We ran DFT (PBEsol) on a zinc atom occupying a gallium lattice site in NiGa4Al [I4/mcm, tetragonal] (1 in 16) (remark: doubtful) and found that its N(E) within ~0.4 eV of E_F is 0.278 states/eV per atom.
When V4Se3S [Pm] is calculated with DFT (r2SCAN) (remark: doubtful: two programs disagree under PBEsol), the extinction coefficient κ (λ = 589 nm) is 2.589.
When InGa3As4 [Pmm2, orthorhombic] is calculated with DFT (r2SCAN), the lattice constant a is 4.080 Å, the unit-cell parameter b is 8.180 Å and the c lattice constant is 5.774 Å.
We ran r2SCAN+rVV10 on the (100) face of SrZnOTe [Cmc21, orthorhombic] (4.2 Å film) and found that its ionization potential is 5.30 eV.
When the (100) face of Ru3CoAl4 [I4/mmm, tetragonal] (8.3 Å film) is calculated with DFT (r2SCAN), the E_surf is 2.47 J m-2.
We ran DFT (PBEsol) on MgSc2Pt2 [P4/mbm, tetragonal] and found that its heat of formation is -0.99 eV per atom.
When CdZn2S3 [P31m, trigonal] is calculated with r2SCAN+D3(BJ)-ATM, the heat of formation is -0.95 eV per atom.
We ran hybrid DFT (HSE06) on a (110) film of Co2GaAl (about 8 Å thick, with Hf for the outermost Al) and found that its E_vac − E_F is 4.35 eV.
When a neutral indium vacancy defect in Ni4AuIn [F-43m, cubic] (24-atom cell) is calculated with r2SCAN+rVV10 (remark: not the ground state; doubtful), the N(E) within ~0.4 eV of E_F is 1.085 states/eV per atom.
When the (010) face of Mn2Co3Al [Cmmm, orthorhombic] (11.9 Å film) is calculated with MACE-MPA-0 (machine-learned potential), the E_surf is 2.20 J m-2.
When AuCuGe4P4 [P2/c, monoclinic] is calculated with GAM, the N(E) within ~0.4 eV of E_F is 0.322 states/eV per atom.
We ran hybrid DFT (HSE06) on the (010) face of RbBeCl3 [Cmc21, orthorhombic] (13.7 Å film) and found that its mean nearest-neighbour (NN) spacing is 2.278 Å, its vertical distance between the film's topmost and bottommost nuclei is 11.12 Å and its shortest nearest-neighbor distance is 1.964 Å.